Formula, Symmetry, Theory, Result
MnAl6Si4O19, "P2_1/m, no. 11", r2SCAN+U, distance to the next valence band of its spin 0.00 eV
RuIr3 intermetallic, "Pm-3m, no. 221", r2SCAN meta-GGA, unscreened plasma energy of free electrons 10.15 eV; lowest plasmon 20.07 eV; plasmonic quality −ε1/ε2 at 633 nm 0.54; sunlight absorbed by an opaque piece 21 %; daylight through a 10 nm film 9 %; mean interband ε2 from 800 to 2500 nm 46
Ca2CuAg intermetallic, "P4/mmm, no. 123", r2SCAN meta-GGA, volume 23.5 Å³/atom
Hg4CdF10 (mercury cadmium fluoride), "I4/m, no. 87", r2SCAN meta-GGA, "electrons per atom (filled shells, Hg 5d) 9.9; band centre from the valence band top (filled shells, Hg 5d) -3.23 eV; electrons per atom (filled shells, Cd 4d) 10; band centre from the valence band top (filled shells, Cd 4d) -5.01 eV; electrons per atom (filled shells, F 2p) 5.7; band centre from the valence band top (filled shells, F 2p) -2.08 eV"
Pb6PoSe5, "C2/m, no. 12", r2SCAN+rVV10, "band centre from the valence band top (filled shells, Se 4p) -2.49 eV"
Rb2CeUN4 (rubidium cerium uranium nitride), "P2/m, no. 10", r2SCAN meta-GGA, volume 18.5 Å³/atom
Cs2PtH4F10, "P2_1/c, no. 14", r2SCAN meta-GGA, volume 15.0 Å³/atom
Au6Zn2Ge (gold zinc germanide), "C2/m, no. 12", r2SCAN meta-GGA, absorption of a small sphere in water (400 to 700 nm) 16 μm²/μm³; absorption of a small sphere in water (700 to 1350 nm) 2.3 μm²/μm³
Ti6CoTe2, P-62m, r2SCAN meta-GGA, elastic constant (C11) 224 GPa; elastic constant (C12) 101 GPa; elastic constant (C13) 79.9 GPa; elastic constant (C33) 202 GPa; elastic constant (C44) 78.9 GPa
K3PdO2 (potassium palladium oxide), "Pnnm, no. 58", r2SCAN meta-GGA, energy of formation -1.02 eV/atom
Ni2AuSi4 (nickel gold silicide), "R-3m, no. 166", r2SCAN meta-GGA, unscreened plasma energy of free electrons 5.69 eV; least unscreened plasma energy over polarisations 3.20 eV; lowest plasmon 19.16 eV; sunlight absorbed by an opaque piece 45 %; daylight through a 10 nm film 24 %; width of hyperbolic range 0.00 eV
ZnFe3O(PO4)3, P21/m, r2SCAN+U, "electrons per atom (filled shells, O 2p) 5.1; band centre from the valence band top (filled shells, O 2p) -3.30 eV"